Simulation summary

r2SCAN meta-GGA run on ordered Sn0.375Ge0.625Se0.625Te0.375 [No. 8] finished: calculated widest gap near the Fermi level = 0.740 eV, calculated gap between filled and empty levels = 0.740 eV
WC run on yttrium iron silicide Y3Fe4Si4 [No. 217], neutral Y-site vacancy, cell size N_atoms = 33 finished: density of states within about 0.4 eV of the Fermi level = 0.932 states/eV per atom
HSE06 hybrid DFT run on tetragonal PbTiO3 [P4mm], Pt substituting for Pb, 1 in 6 finished: calculated widest gap near the Fermi level = 3.305 eV, calculated gap between filled and empty levels = 3.305 eV
r2SCAN meta-GGA run on scandium titanium nitride ScTi2N2 [No. 71] finished: density of states within about 0.2 eV of the Fermi level = 0.504 states/eV per atom
HSEsol run on intermetallic Co2PtCu5 [No. 65] finished: density of states within about 0.4 eV of the Fermi level = 0.249 states/eV per atom, spin polarisation near the Fermi level = -17.17 %, largest spin moment on one atom = 2.336 μB
PET-OMat-S (machine-learned potential) run on Ni9ZnSb2 [P4/mmm], Sn substituting for Zn, 1 in 4 finished: substitution energy = -0.15 eV
r2SCAN meta-GGA run on magnesium copper gallium oxide Mg6CuGaO8 [No. 123], neutral Mg-site vacancy (site 1 of 3), cell size N_atoms = 32 finished: mean outward shift of the defect site's first shell of neighbours = 0.117 Å, largest shift of a host atom = 0.153 Å
DFT (PBEsol) run on intermetallic K5AuBi2 [No. 166], neutral Au-on-Bi antisite defect, 32-atom cell, chemical potentials of the pure elements finished: formation energy = 1.78 eV
r2SCAN meta-GGA run on InGeTe3 [P21/m] finished: density of states within about 0.2 eV of the Fermi level = 0.347 states/eV per atom
vdW-DF-cx run on (110)-oriented intermetallic Nb3MoRu surface [No. 63], 8.7 Å thick film finished: density of states within about 0.2 eV of the Fermi level = 0.830 states/eV per atom
HSE06 hybrid DFT run on ordered Hf0.5Zr0.5Zn2, (100) thin film, ~8 Å thick ({11-20} of the parent hexagonal lattice), outermost Zn replaced by Li finished: calculated band gap = 0.00 eV
r2SCAN meta-GGA run on I6Na2SbTl [No. 146], Ag replacing Na (site 1 of 2), 1 in every 8 substituted finished: lattice constant a = 8.010 Å, lattice constant c = 22.27 Å, mean distance from the doped site to its 6 nearest neighbours = 3.090 Å, change in volume per atom = -0.972 %
evGW@r2SCAN run on Li2TiF6 [P42/mnm], O substituting for F (site 1 of 2), 8.33% O finished: calculated widest gap near the Fermi level = 6.636 eV, calculated gap between filled and empty levels = 6.636 eV
HSE06 hybrid DFT run on (100)-oriented intermetallic MnFe2Ni3 surface [No. 129], 3.5 Å thick film finished: calculated band gap = 0.00 eV
DFT (PBEsol) run on BK2LiO3 [No. 5], Be replacing B, 1 in every 4 substituted finished: net spin moment of the cell = 1 μB, largest spin moment on one atom = 0.307 μB
HSE06 hybrid DFT run on (100)-oriented Fe2La2O3S2 surface [No. 139], 3.9 Å thick film finished: calculated band gap = 2.10 eV
PET-MAD-S 1.6 (machine-learned potential) run on intermetallic MgTi2Sn [No. 123] finished: elastic constant C44 = 70.42 GPa, Poisson's ratio (Hill average) = 0.250
r2SCAN+D3(BJ) run on (100)-oriented F2O3Sr2Ti surface [No. 129], 3.8 Å thick film finished: ionization potential = 6.45 eV
HSE06 hybrid DFT run on NaAlH4 [I41/a] finished: calculated widest gap near the Fermi level = 5.804 eV, calculated gap between filled and empty levels = 5.804 eV
PET-OMat-S (machine-learned potential) run on magnesium zirconium nitride MgZr6N [No. 2], neutral Mg-on-Zr antisite defect (12-fold site), 24-atom cell, chemical potentials of the pure elements finished: formation energy = 0.65 eV
DFT (PBEsol) run on intermetallic MgY4AuZn2 [No. 166], In replacing Mg, 1 in every 4 substituted finished: density of states within about 0.4 eV of the Fermi level = 0.833 states/eV per atom
r2SCAN meta-GGA run on Ba2LaRuO6 [P-1], Cl substituting for O (site 1 of 3), 1 in 24 (remark: not the ground state) finished: net spin moment of the cell = 11 μB, largest spin moment on one atom = 1.675 μB
optPBE-vdW run on Ta4AlGe [P4/mcc], Ti substituting for Ta, 1 in 16 (remark: doubtful: it includes the strain energy of another functional's geometry) finished: substitution energy = -0.39 eV
r2SCAN-L run on cesium palladium gold oxide Cs2PdAuO4 [No. 38], neutral interstitial Cs, 32-atom cell, chemical potentials of the pure elements (remark: doubtful: it includes the strain energy of another functional's geometry) finished: formation energy = -1.91 eV